{"formula": "NbMo3S8", "sg": "P-6m2", "xc": "LDA", "density of states within about 0.4 eV of the Fermi level [states/eV per atom]": 0.203}
{"formula": "brownmillerite-type Sr2Fe2O5", "sg": "Ima2", "case": "without spin polarization", "xc": "PBEsol", "density of states within about 0.4 eV of the Fermi level [states/eV per atom]": 1.007, "energy relative to the ferromagnetic start [meV per Fe atom]": 639.3}
{"formula": "Mg2HgZnO4", "sg": "I4mm", "xc": "LDA", "density of states within about 0.4 eV of the Fermi level [states/eV per atom]": 0.070}
{"formula": "W3ReS8", "sg": "P-6m2", "case": "at a pressure of 0.5 GPa", "xc": "PBE", "density of states within about 0.4 eV of the Fermi level [states/eV per atom]": 0.248, "largest spin moment on one atom [μB]": 0.004}
{"formula": "Hf2ZrMoO8", "sg": "P2", "xc": "r2SCAN", "remark": "doubtful", "density of states within about 0.4 eV of the Fermi level [states/eV per atom]": 0.219, "spin polarisation near the Fermi level [%]": 99.83}
{"formula": "Ba4BiAs", "sg": "Cmcm", "case": "(100) plane strained biaxially by +2.25%", "xc": "WC", "density of states within about 0.4 eV of the Fermi level [states/eV per atom]": 0.552, "energy relative to the unstrained cell [meV/atom]": 8.600, "mean in-plane stress, positive in tension [GPa]": 1.480}
{"formula": "Cr3Se4", "sg": "C2/m", "case": "without spin polarization", "xc": "LDA", "density of states within about 0.4 eV of the Fermi level [states/eV per atom]": 0.932}
{"formula": "NbW3S4Se4", "sg": "Pm", "xc": "LDA", "remark": "doubtful", "density of states within about 0.4 eV of the Fermi level [states/eV per atom]": 0.239}
{"formula": "SrMg4Hf", "sg": "P-6m2", "xc": "PBE", "density of states within about 0.4 eV of the Fermi level [states/eV per atom]": 0.969}
{"formula": "ordered Hf0.5Zr0.5N", "sg": "Pmmn", "xc": "PBEsol", "density of states within about 0.4 eV of the Fermi level [states/eV per atom]": 0.254, "energy relative to the P-6m2 order [meV/atom]": -0.227}
{"formula": "Hf3ZrTi2N6", "sg": "P-1", "xc": "r2SCAN", "density of states within about 0.4 eV of the Fermi level [states/eV per atom]": 0.361}
{"formula": "Pd5In", "sg": "Pmm2", "case": "same cell size and shape as Ag5In", "xc": "LDA", "remark": "doubtful", "density of states within about 0.4 eV of the Fermi level [states/eV per atom]": 1.088}